DFT results

r²SCAN predicts that Co$_{5}$B$_{16}$ in Pmma, orthorhombic has a per-atom electron population of the occupied Co(3d) states of 7.8, a band center ε_3d − E$_{F}$ of occupied Co states of -2.66 eV, a per-atom electron population of the occupied B(2p) states of 2.5 and a band center ε_2p − E$_{F}$ of occupied B states of -6.21 eV.
r²SCAN gives Hf$_{5}$Fe$_{4}$Pt in P4/mmm, tetragonal a 5d-projected local density of states at the Fermi level per eV per hafnium atom of 0.38, a 3d-projected local density of states at the Fermi level per eV per iron atom of 0.34 and a 5d-projected local density of states at the Fermi level per eV per platinum atom of 0.24.
r²SCAN predicts that NdPmAl$_{2}$O$_{6}$ in Imm2, orthorhombic has an E$_{form}$ of -3.58 eV atom⁻¹.
r²SCAN+rVV10 predicts that Rb$_{2}$N$_{2}$Te in C2/c, monoclinic has a m$_{e}$* of 1.60 m0.
r²SCAN+rVV10 predicts that Pt$_{3}$Se$_{4}$ in R$\bar{3}$m, rhombohedral has a reflectance (λ = 450 nm) of 57 %, a reflectance (λ = 550 nm) of 57 %, a reflectance (λ = 633 nm) of 58 % and a reflectance (λ = 650 nm) of 59 %.
r²SCAN gives Hf$_{9}$W$_{4}$As in P6$_{3}$/mmc, hexagonal a mean atomic volume of 20.2 A^3/atom.
r²SCAN gives Y$_{4}$N$_{2}$Te$_{2}$S in C2/m, monoclinic an Y–N nearest-neighbor distance of 2.11 angstrom, an Y–S nearest-neighbor distance of 2.78 angstrom and an Y–Te nearest-neighbor distance of 3.17 angstrom.
r²SCAN+rVV10 gives Na3Bi2USe6 in C2/m, no. 12 a m$_{e}$* of 0.65 m0.
r²SCAN shifted to the HSE06 gap predicts that CaB12C2 in Imma has a theoretical optical absorption onset relative to E$_{g}$ of 1.30 eV, an energy at which direct absorption first reaches 10 per micrometre of 4.26 eV, an α at 589 nm (direct transitions only) of 0.00 per μm and a limiting efficiency of a 0.5-micrometre-thick solar cell based on the direct absorption spectrum of 1.3 %.
r²SCAN predicts that Sc2TiZnC in P4/mmm has a small-sphere absorption in water over the 400–700 nm range of 13 μm²/μm³ and a small-sphere absorption in water over the 700–1350 nm range of 5.0 μm²/μm³.
r²SCAN gives AgB2PO6 in C2/c a r2SCAN gap without SOC of 2.58 eV.
r²SCAN+rVV10 shifted to the HSE06 gap gives Rb$_{2}$Cd$_{3}$Cl$_{8}$ in C2/m, monoclinic a long-wavelength refractive index of 1.69, an optical permittivity ε$_{opt}$ of 2.84, an index of refraction at 589 nm of 1.71, a static electronic birefringence of 0.009, a birefringence at 589 nm of 0.010 and a ν$_{d}$ of 40.
r²SCAN+U gives Ca4NiCo3Si8O24 in P1 a slope of E$_{g}$ versus pressure of -10.0 meV/GPa, a theoretical derivative of the band gap with respect to ln V of 1.16 eV, a d ln μ/d ln V of the magnetic moment μ of 0.01 and an inverse volume compressibility of 115 GPa.
r²SCAN gives Ta2Ni3Pt2 in C2/m a DOS at the Fermi level (SOC included) of 0.46 per eV per atom and a binding energy per atom relative to free atoms (SOC included) of 6.11 eV atom⁻¹.
r²SCAN+rVV10 predicts that Y$_{2}$Se in P$\bar{3}$m1, trigonal has a bulk resistivity times mean free path along the axis where the product is largest of 65.8 ×10⁻¹⁶ Ω m².
r²SCAN predicts that Ni$_{7}$Ir$_{3}$Si$_{4}$ in C2/m, monoclinic has a g(E$_{F}$) of 0.57 per eV per atom.
r²SCAN gives V$_{2}$W in Fd$\bar{3}$m, cubic a 3d-projected local density of states at the Fermi level per eV per vanadium atom of 0.48 and a 5d-projected local density of states at the Fermi level per eV per tungsten atom of 0.36.
r²SCAN + spin-orbit coupling predicts that BaInCrF$_{6}$ in P3m1, trigonal has a magnetic anisotropy energy density of 0.056 MJ/m³, a magnetocrystalline anisotropy (MCA) of 0.047 meV per magnetic atom and a net spin magnetization of 0.26 T.
r²SCAN predicts that CaGa2Al in Pnma has a g(E$_{F}$) of 0.26 per eV per atom.
r²SCAN predicts that the Mössbauer hyperfine parameters of 99Ru in Y$_{6}$Ru$_{5}$Rh in Immm, orthorhombic has a mean isomer shift δ with respect to metallic ruthenium of -0.20 mm/s.
r²SCAN+U gives Co2IrO6 in P42/mnm a maximum spin moment within an atomic sphere of 0.25 Bohr magnetons and a total energy of the lowest non-AM ordering minus that of the lowest AM ordering of -731 meV per magnetic atom.
r²SCAN predicts that Zr$_{3}$Ti$_{4}$ in P6$_{3}$/m, hexagonal has an interband contribution to ε$_{2}$ at 3 eV of 16 and an interband contribution to ε$_{2}$ at 5 eV of 7.5.
r²SCAN shifted to the HSE06 gap gives Na$_{3}$Y$_{2}$ScO$_{6}$ in C2/m, monoclinic a long-wavelength refractive index of 1.81, an optical permittivity ε$_{opt}$ of 3.27, an index of refraction at 589 nm of 1.84, a static electronic birefringence of 0.091, a birefringence at 589 nm of 0.097 and a ν$_{d}$ of 42.
r²SCAN+rVV10 gives Ag$_{2}$Al$_{2}$Te$_{3}$S in C2, monoclinic a m$_{e}$* of 0.20 m0.
r²SCAN gives Ba$_{2}$Ag(BO$_{3}$)$_{2}$ in C2/m, monoclinic a m$_{e}$* of 1.00 m0.
r²SCAN+U predicts that FeSe4O10 in Pnc2 has a separation of the two highest valence bands in the VBM spin channel of 0.00 eV.
r²SCAN predicts that Li$_{2}$BaSi in Pmmn, orthorhombic has an E$_{form}$ of -0.34 eV atom⁻¹.
r²SCAN predicts that TiNiPt$_{3}$ in C2/m, monoclinic has a volume magnetization μ$_{0M}$ of 0.13 T and a spin polarization of the density of states at the Fermi level of -44 %.
r²SCAN gives Pd$_{2}$Bi$_{2}$Te in Cmc2$_{1}$, orthorhombic a spectral width of the indefinite-permittivity range of 0.00 eV and a mean imaginary part of the interband dielectric function from 800 to 2500 nm of 61.
r²SCAN gives Ba3Sr in P4/mmm a reflectance (λ = 450 nm) of 48 %, a reflectance (λ = 550 nm) of 52 %, a reflectance (λ = 633 nm) of 54 % and a reflectance (λ = 650 nm) of 55 %.
r²SCAN predicts that Fe2Al in I4/mmm has an unscreened free-electron (Drude) plasma energy of 6.33 eV, a lowest principal unscreened plasma frequency of 6.07 eV, an energy of the lowest plasmon mode of 18.32 eV, a plasmonic FOM (−Re ε/Im ε) at 633 nm of 0.21, a fraction of incident sunlight absorbed by an opaque specimen of 38 % and a fraction of daylight transmitted by a 10-nm-thick film of 30 %.
r²SCAN+rVV10 gives CsNa2I3 in Immm a m$_{e}$* of 0.34 m0.